Computed values

A Pd_Si center in diamond cubic Si [Fd-3m] (charge +1, spin 1/2, about C3v symmetry, nucleus: Si with 4 Si at 2.35 to 2.36 Å, 3.76 Å from the atom with the most spin, mean of 3 alike) was studied in HSE06, where its N↑ − N↓ in the atom's Voronoi cell equals 0.032 electrons, its N_s↑ − N_s↓ in the atom's PAW sphere equals 0.002 electrons, its local p-channel spin population (PAW-sphere projection) equals 0.013 electrons and its d contribution to the site's PAW-sphere spin magnetisation equals 0.001 electrons.